Sb₄Te₃ (R3̄m)
functional: HSE06
formation energy: -0.1 eV atom⁻¹

Au2CdSiS2Se2 (Fmm2)
functional: LDA
remark: doubtful: it includes the strain energy of another functional's geometry
formation energy: -0.3 eV atom⁻¹

MgIn₂S₃ (P3̄m1)
functional: HSE06
formation energy: -0.7 eV atom⁻¹

Hg₂Pt₂Ga (P4/mbm)
functional: GGA-PBEsol
formation energy: -0.2 eV atom⁻¹

Ni2V2Si3Ge (P4mm)
functional: WC
formation energy: -0.3 eV atom⁻¹

Ag3InGa2Se6 (C2/m)
functional: vdW-DF
remark: doubtful: it includes the strain energy of another functional's geometry
formation energy: -0.2 eV atom⁻¹

Ni₇Ge₂Si₂ (P3m1)
functional: LAK
remark: doubtful: it includes the strain energy of another functional's geometry
formation energy: -0.2 eV atom⁻¹

Ga₃N₂As (R3)
functional: PET-OMat-S (machine-learned potential)
formation energy: -0.2 eV atom⁻¹

LiBiSi₂O₆ (R3)
functional: SOGGA
formation energy: -2.2 eV atom⁻¹

Ba3Co (Cmmm)
functional: MACE-MPA-0 (machine-learned potential)
formation energy: 0.3 eV atom⁻¹

Sr₂HfSnO₆ (P4/mmm)
functional: r²SCAN
formation energy: -3.1 eV atom⁻¹

Y₃LuC₃ (Cc)
functional: HSE06
remark: doubtful: it includes the strain energy of another functional's geometry
formation energy: -0.4 eV atom⁻¹